DFT results

formula  space group  case  method  remark  result
Al5 cluster on defective freestanding 1L-MoS2, with 1 of every 16 top-face S atoms missing  -  lowest flat-lying form  r2SCAN+rVV10  the flat form isn't level  minimum intra-cluster Al-Al bond length 2.64 Å; d_min(S_surf) 2.43 Å; qB(cluster) 2.83 e; net Hirshfeld spin moment of the cluster 0.6 Bohr magnetons; binding energy of the cluster to the surface, relative to the free cluster in the same frozen geometry (positive if bound) 5.19 eV
clean cubic TaN(100) in a distorted geometry  -  surface Ta atom (bonded to 5 N, and to Si of the adsorbate; 0.6 Å below the adsorbate-free surface's top heavy atom) beside reacted SiH2I2 (split into H2ISi (on Ta) and I (on Ta)), coverage 0.65 per nm²  RPBE ΔSCF on r2SCAN+rVV10 geometries  its lab check passed, but had no case like this; the thin slab distorts; the surface is metastable, as it has a lower form; the slab is probably too thin, so it may be 0.4 eV off; its calibration, in a metal, may not carry over; other products may be lower  Ta 4f7/2 binding energy (referenced to the Fermi level, calibrated to one measured line) 23.60 eV
GaN (wurtzite)  -  (0001) film at +3% biaxial strain  LDA  the same calculation in r2SCAN+rVV10 missed its lab check  high-frequency dielectric constant perpendicular to the c axis 5.96; εzz^∞ (z ∥ c) 5.90
the asymmetric 51.7° grain boundary (6 -8 5)/(2 0 -1) (Σ25) in fcc Ir  -  -  r2SCAN  not checked against measurements  grain boundary energy per unit area 1.8 J/m2
a-Si3N4 with 4.3 NH2/nm² and 4.3 NH/nm²  -  reaction [C5H9O2]* + Ru(EtCp)2 → EtCp* + [C5H9O2]Ru(EtCp) (Ru(EtCp)2 = bis(ethylcyclopentadienyl)ruthenium) at a full inhibitor layer of pivalic acid (bound by tBuCOOH + NH2* → C5H9O2* + NH3; 3.4 per nm²), less one molecule per cell,, 1.16 nm² cell, gas at 10 Pa  transition-state theory on ωB97M-V//r2SCAN+rVV10  not checked against measurements; from a constrained structure, not a true saddle; its edge-sharing tetrahedra may be unusually reactive; one patch of a glass that a learned potential made; the slab has a lower form; with estimated vibrations  decadic logarithm of the rate coefficient in s⁻¹ for reaction out of the adsorbed state at 250 °C -48.5
bare Cu(111)  -  surface Cu atom (bonded to 9 Cu, and to F of the adsorbate; level with the adsorbate-free surface's top heavy atom; one of 3 alike) beside reacted ClF (split into F (on Cu) and Cl (on Cu)), coverage 1.14 per nm²  RPBE ΔSCF on r2SCAN+rVV10 geometries  its lab check passed, but had no case like this; other products may be lower  Cu 2p3/2 binding energy (referenced to the Fermi level, calibrated to one measured line) 932.36 eV; Cu 2p3/2 binding energy shift relative to the substrate peak -0.45 eV
surface reaction SiH2I2* → SiHI2* + H* on the Si-terminated IrSi(011) surface (axes b < a < c)  -  -  harmonic transition-state theory on optB88-vdW//rev-vdW-DF2  the same calculation in rev-vdW-DF2 missed its lab check on barriers; it probably has a faster way to split  lg(k_fwd/s⁻¹) at 200 °C 11.7; lg(k_fwd/s⁻¹) at 300 °C 11.8; lg(k_fwd/s⁻¹) at 400 °C 11.9; log10 of the reverse rate coefficient in s⁻¹ per surface site at 300 °C, for unit coverages of the reacting species -1.0; common logarithm of the reaction probability per molecule striking the surface from the gas at 300 °C 0.0
the reaction SiCl(CH3)3* → Si(CH3)3* + Cl* on W(110)  -  -  harmonic transition-state theory on rev-vdW-DF2  this method missed its lab check on barriers  lg(k_fwd/s⁻¹) at 200 °C 7.6; lg(k_fwd/s⁻¹) at 300 °C 8.4; lg(k_fwd/s⁻¹) at 400 °C 9.0; log10 of the reverse rate coefficient in s⁻¹ per surface site at 300 °C, for unit coverages of the reacting species -3.3; common logarithm of the reaction probability per molecule striking the surface from the gas at 300 °C -2.0
monoclinic ZrO2(-111), hydroxylated (4.5 bridging OH per nm²)  -  reaction O-H* + MoO2Cl2 → O-MoO2Cl* + HCl at a full inhibitor layer of bis(dimethylamino)dimethylsilane (bound by SiMe2(NMe2)2 + H* → SiC4H12N* + C2H7N; 2.3 per nm²), less one molecule per cell,, 1.33 nm² cell, gas at 10 Pa  transition-state theory on rev-vdW-DF2//r2SCAN+rVV10  not checked against measurements; from a constrained structure, not a true saddle; the true top may be higher; with estimated vibrations  log10 of the net rate per site in s⁻¹ at 250 °C, for this reaction in the absence of competing ones 4.2; log10 of the net rate per site in s⁻¹ at 400 °C, for this reaction in the absence of competing ones 4.2; log10 of the net rate per site in s⁻¹ at 550 °C, for this reaction in the absence of competing ones 4.1
Si(110) surface with all other surface sites capped by H  -  reaction AsH3(g) → AsH2* + H* (dissociative adsorption; AsH2 goes to the Si atom and H to the Ge atom) at two bonded surface atoms (bare Si and bare Ge), 1.25 nm² cell  transition-state theory on HSE06-D3(BJ)//r2SCAN+rVV10  r2SCAN+rVV10 missed its lab check on barriers  log10 of the rate coefficient in s⁻¹ for crossing the barrier out of the adsorbed state at 1000 °C 10.5
N2 adsorbed on the Rh (111) facet  -  -  rev-vdW-DF2  this method missed its lab check on binding energies  Gibbs free energy change on adsorption (harmonic) at 200 °C and 10 Pa 0.46 eV; Gibbs free energy change on adsorption (harmonic) at 300 °C and 10 Pa 0.68 eV; Gibbs free energy change on adsorption (harmonic) at 400 °C and 10 Pa 0.90 eV
one F atom replacing one O atom in amorphous In-Ga-Zn oxide (In:Ga:Zn atomic ratio 3:1:2)  -  at an O site originally bonded to In at 2.10 Å, In at 2.18 Å, In at 2.21 Å, In at 2.27 Å  HISS  a learned potential made the glass; not checked against measurements; one site in one model  O-vacancy filling reaction energy vs. ½F2 (q_empty = 0, q_filled = +1, EF at CBM, favorable below zero) -4.98 eV; O-vacancy filling reaction energy vs. ½F2 (q_empty = +2, q_filled = +1, EF at CBM, favorable below zero) -5.27 eV
amorphous 2:1:1 indium-gallium-zinc oxide  -  O atom (bonded to 2 In and 1 Ga at 1.80 to 2.16 Å), defect-free, quenched sample 5  HSE06 on r2SCAN geometries  such values missed their lab check; a learned potential made the glass  ¹⁷O NMR quadrupolar coupling parameter C_Q -3.70 MHz
dissociative ionization of gas-phase CoF(NH2) by electron impact to give Co(NH2)⁺ + F + 2e⁻  -  -  ωB97M-V//ωB97X-D3(BJ)  not checked against measurements  thermodynamic threshold energy at 0 K 12.64 eV
the aqueous cleavage of the Si-O bond of SiF3-OB(OH)3⁻ (a cluster model of borosilicate glass) by water  -  3 further explicit waters, in pure water, associative path  PBE0-D3(BJ)/SMD//B3LYP-D4  this method missed its lab check  free energy of the product complex with respect to the isolated reactants at 25 °C -0.1 kJ/mol
Si-O hydrolysis step in acidic wet etching of SiO2 (modeled by the Si(OH)3-OSi(OH)F2 cluster) with aqueous H3O⁺  -  3 further explicit waters, etchant at 1 mol/L, associative path  LC-ωPBE-D3(BJ)/SMD//B3LYP-D4  this method missed its lab check; the change with temperature is unreliable; probably too high, as the hydronium must stay beside the bond  lg(k/s⁻¹) per bond from Eyring theory at 80 °C and c(etchant) = 1 mol/L -1.7; lg(k/s⁻¹) per bond from Eyring theory at 160 °C and c(etchant) = 1 mol/L -0.8
the gas-phase reaction Ag(hfac)(CNMe) → Ag(hfac) + CNMe  -  CNMe: methyl isocyanide, hfac: hexafluoroacetylacetonato  ωB97M-V//PBE0-D3(BJ)  not checked against measurements  DH_298 (bond dissociation enthalpy) 132.6 kJ/mol; reaction free energy at 298 K and 1 bar 94 kJ/mol; reaction free energy at 500 K and 1 bar 64 kJ/mol; reaction free energy at 700 K and 1 bar 35 kJ/mol
amorphous 5:1:6 indium-gallium-zinc oxide  -  Zn atom (bonded to 4 O; to 5 O without the defect; 2.58 Å from the defect) at an O vacancy (charge 0; the missing O was bonded to 1 In and 3 Zn; nearest metals In at 1.5 Å, Zn at 1.8 Å, Zn at 1.9 Å, Zn at 2.6 Å and Zn at 3.0 Å)  LAK on r2SCAN geometries  such values missed their lab check; a learned potential made the glass  electric quadrupole interaction constant C_Q(⁶⁷Zn) 10.9 MHz
Al  Fm-3m, no. 225  Mn on one Al site paired with F displaced from the center of a second, vacant Al site, 108-site supercell, 3.51 Å apart, on lattice sites 4.88 Å apart, sharing 2 host neighbours, F beside 3 Al  r2SCAN  -  nearest F–Al separation 1.94 Å; displacement of F from the ideal lattice site 1.48 Å
CH3C(C)C(CC)CHCHCC* → CCCHCHCCC* + CH3CC* on Ru(0001)  -  -  r2SCAN+rVV10//rev-vdW-DF2  the same calculation in rev-vdW-DF2 missed its lab check  Ea from the adsorbed reactant 1.16 eV
dissociation of adsorbed CH2C(O)CHC(C)O into adsorbed CH2C(O)CHCC and O on Co(0001)  -  -  harmonic transition-state theory on RPBE//rev-vdW-DF2  -  lg(k_fwd/s⁻¹) at 200 °C 2.3; lg(k_fwd/s⁻¹) at 300 °C 4.3; lg(k_fwd/s⁻¹) at 400 °C 5.6; log10 of the reverse rate coefficient in s⁻¹ per surface site at 300 °C, for unit coverages of the reacting species -2.5
a-SiC:H (42 at.% H, Si40C44H60)  -  reaction Si-H + H2 → Si-H + H2 of one molecule with one Si-H bond, at one 1.5 Å bond picked as typical, with the attacked Si bonded to 1 H and 3 C, and the leaving H to 1 Si, before the molecule comes  r2SCAN+rVV10  the glass is a bond-switching model  attacked-Si Bader charge 2.65 e; q_Bader(leaving H) -0.67 e
H atom elimination from NbH4 upon gas-phase electron capture to leave the NbH3⁻ anion  -  -  B2GP-PLYP-D3(BJ)//ωB97X-D3(BJ)  not checked against measurements  thermodynamic threshold energy at 0 K 1.43 eV
aqueous [Ti(NH3)(OH)4]  -  trigonal bipyramidal, singlet  ωB97M-V/SMD//B3LYP-D4 with no outer waters  -  HOMO energy -10.937 eV; lowest unoccupied molecular orbital (LUMO) energy (state may be diffuse) 0.644 eV; solvation free energy (continuum model) -111.9 kJ/mol; molecular dipole moment 7.57 D
H2* → 2 H* on the Si-terminated (112) surface of tetragonal MoSi2 with 9.7 preadsorbed H atoms per nm²  -  1.24 nm² cell  r2SCAN+rVV10//rev-vdW-DF2  the same calculation in rev-vdW-DF2 missed its lab check on clean surfaces' barriers; the barrier may be too high, as the path starts above the reactants' lowest state; the surface itself rearranges; the layer rearranges into a higher form than its reference, and a lower one may exist; DFT didn't follow the whole path  Ea from the adsorbed reactant 1.37 eV; energy of the activated complex relative to the reactant in the gas phase 1.30 eV
SiO2/GaN (polar faces)  -  O atom (bonded to 3 Si at 1.72 to 1.81 Å; 4.6 Å from the defect's centre; 3.0 Å into the amorphous SiO2 from the interface at the Ga face (0001) of GaN) at an O vacancy (charge +2; 1.2 Å into the amorphous SiO2 from the interface at the Ga face (0001) of GaN) in a stack  r2SCAN ΔSCF on HSE06 geometries  atoms' shifts narrowly missed their lab check; one small model of the interface; atoms move off their sites  change in the same atom's O 1s binding energy on introducing the defect 2.78 eV
Ga2O3 in the amorphous phase  -  Ga atom (bonded to 4 O; to 5 O without the defect; 3.85 Å from the defect) at an O vacancy (charge 0; the missing O was bonded to 3 Ga; nearest metals Ga at 1.5 Å, Ga at 1.6 Å, Ga at 2.5 Å, Ga at 3.3 Å and Ga at 3.3 Å)  LAK on r2SCAN geometries  such values missed their lab check; a learned potential made the glass  ⁷¹Ga NMR quadrupolar coupling parameter C_Q 22.9 MHz
gaseous Zr(OtBu)3  -  name: tris(tert-butoxo)zirconium  ωB97M-V//ωB97X-D3(BJ)  -  cation relaxation energy (E_relaxed − E_neutral geometry) -0.30 eV; anion relaxation energy (E_relaxed − E_neutral geometry) -0.04 eV
Ca2Ag7  Cmcm, no. 63  r2SCAN structure, axes b < a < c  r2SCAN with spin–orbit coupling  -  ballistic-limit conductance per cross-sectional area, current crossing the (001) plane 0.462 ×10¹⁵ S/m²; ballistic-limit conductance per cross-sectional area, current crossing the (100) plane 0.440 ×10¹⁵ S/m²; ballistic-limit conductance per cross-sectional area, current crossing the (010) plane 0.420 ×10¹⁵ S/m²; ballistic-limit conductance per cross-sectional area, current crossing the (110) plane 0.425 ×10¹⁵ S/m²; ballistic-limit conductance per cross-sectional area, current crossing the (101) plane 0.454 ×10¹⁵ S/m²; ballistic-limit conductance per cross-sectional area, current crossing the (011) plane 0.433 ×10¹⁵ S/m²
amorphous 1:1:4 indium-gallium-zinc oxide  -  O atom (bonded to 1 In and 3 Zn at 1.94 to 2.13 Å), defect-free, quenched sample 1  HSE06 on r2SCAN geometries  such values missed their lab check; a learned potential made the glass  ¹⁷O NMR quadrupolar coupling parameter C_Q 3.84 MHz
the aqueous reaction H3PO4 + Ti(OH)3(NH2) → NH3 + Ti(OH)3(OP(O)(OH)2)  -  undissociated molecules at 1 mol/L in pure water, no explicit solvent  LC-ωPBE-D3(BJ)/SMD//B3LYP-D4  checked against only a few measurements  free energy of reaction ΔGr (T = 25 °C) -23.8 kJ/mol
HI adsorbed on CsCl-type RuSi(110) with Ru/Si termination  -  -  r2SCAN+rVV10//rev-vdW-DF2  the same calculation in rev-vdW-DF2 missed its lab check  adsorption energy, with more negative values meaning stronger binding -0.65 eV